- Si-terminated TiSi(210) (lattice constants b < c < a) with adsorbed Si3H8: rev-vdW-DF2 (remark: this method missed its lab check on binding energies; an adsorbate has partly split) Gibbs adsorption energy within the harmonic approximation at 200 °C and 10 Pa -0.89 eV, Gibbs adsorption energy within the harmonic approximation at 300 °C and 10 Pa -0.57 eV, Gibbs adsorption energy within the harmonic approximation at 400 °C and 10 Pa -0.26 eV
- amorphous phase of In-Ga-Zn-O with 4:1:1 cation stoichiometry, In atom (bonded to 6 O at 2.05 to 2.64 Å), defect-free, quenched sample 4: LAK on r2SCAN geometries (remark: such values missed their lab check, which had only other elements; a learned potential made the glass) ¹¹⁵In NQCC (C_Q) 234 MHz
- the gas-phase dissociative electron attachment e⁻ + AlH3(PH3) → AlH2(PH3)⁻ + H: r2SCAN-D4//ωB97X-D3(BJ) (remark: not checked against measurements) thermochemical reaction threshold ΔE(0 K) 2.61 eV
- H-covered Si(001)-2×1, reaction SiH3(g) + H* → SiH4(g) (abstraction by a radical) at a surface Si atom, 2.36 nm² cell: ωB97M-V//r2SCAN+rVV10 (remark: not checked against measurements) adsorption energy before reaction (negative if bound) -0.27 eV, energy of reaction between isolated reactants and isolated products -0.48 eV, pre-desorption reaction energy, from separated reactants to adsorbed products -0.77 eV, product desorption energy 0.30 eV
- gas-phase dissociative ionization e⁻ + ZnMe(NHMe) → Zn(NHMe) + CH3⁺ + 2 e⁻: B2GP-PLYP-D3(BJ)//ωB97X-D3(BJ) (remark: not checked against measurements) thermochemical reaction threshold ΔE(0 K) 12.95 eV
- aqueous cleavage of the Si-Sb bond of SiH2(OH)-SbH2 (a cluster model of antimony-doped silicon) by F⁻, 3 further explicit waters, etchant at 1 mol/L, associative path: LC-ωPBE-D3(BJ)/SMD//B3LYP-D4 (remark: this method missed its lab check) free energy of the pre-reaction complex with respect to the isolated reactants at 25 °C 23.2 kJ mol⁻¹, relative Gibbs energy of TS1 (Si-F formation, 25 °C, separated reactants taken as zero) 47.4 kJ mol⁻¹, ΔG(INT1, adduct) at 25 °C relative to separated reactants 29.7 kJ mol⁻¹, free energy of the second transition state (Si–Sb bond breaking) relative to the isolated reactants at 25 °C 40.1 kJ mol⁻¹, free energy of intermediate 2, with the bond cleaved and a new group on the centre, relative to the isolated reactants at 25 °C 21.4 kJ mol⁻¹, Gibbs free energy of TS3 (H transfer) relative to the separated reactants at 25 °C 35.6 kJ mol⁻¹
- reaction Zr(N(CH3)2)(Cp)* → Zr(N(CH3)2)* + (Cp)* on Si-terminated ZrSi2(021) (axes c < a < b): r2SCAN+rVV10//rev-vdW-DF2 (remark: the same calculation in rev-vdW-DF2 missed its lab check; the barrier may be too low, as DFT didn't follow the whole path; a much lower path may exist) E_TS − E_IS, with the adsorbed reactant as initial state 1.95 eV
- NO adsorbed on Pt(111): r2SCAN+rVV10//rev-vdW-DF2 (remark: the same calculation in rev-vdW-DF2 missed its lab check on binding energies) Gibbs adsorption energy within the harmonic approximation at 200 °C and 10 Pa -0.93 eV, Gibbs adsorption energy within the harmonic approximation at 300 °C and 10 Pa -0.68 eV, Gibbs adsorption energy within the harmonic approximation at 400 °C and 10 Pa -0.43 eV